According to RPA+rSE@PBEsol//r²SCAN+rVV10, hydroxylated monoclinic ZrO2(-111) (4.5 bridging OH per nm²) with adsorbed SiH4 (undissociated, 0.75 molecules/nm²) (remark: not checked against measurements; a bond of the surface opens) has an electronic adsorption energy ΔE_ads, exothermic negative of -0.55 eV.
At the B3LYP-D4/C-PCM with no outer waters level, [Ge(C2H3O2)(C2H4O2)(OH)3](aq) (trigonal bipyramidal, singlet, ligand bound by 2 carboxyl O, protonated at carboxyl O; ligand, in any protonation state: acetate) shows a shortest Ge–O bond distance to the ligand's carboxyl O of 1.890 angstrom, a maximum Ge–O(carboxyl) bond distance of 2.146 angstrom, a shortest germanium–hydroxide bond length of 1.776 angstrom and a greatest germanium–oxygen distance to coordinated OH⁻ of 1.792 angstrom.
At the HSE06 ΔSCF on r²SCAN+rVV10 geometries level, a C atom (bonded to H and 2 O, and to O of the surface) of intact adsorbed HCOOH on clean MgO(100) slab (at a coverage of 0.71/nm²) (remark: at best metastable, as a reacted form is lower) shows a C 1s core-electron binding energy (CEBE) from the adsorbate-free substrate's vacuum level on a scale anchored to one measured line of 293.34 eV.
At the rev-vdW-DF2 level, Al(CH3CH(CH2)CH3)(N(CH3)2) adsorbed on Al/Sc-terminated Al3Sc(111) (remark: this method missed its lab check) shows a ΔE_form (ref. Al(s), CH4(g), NH3(g), H2(g)) of 2.54 eV.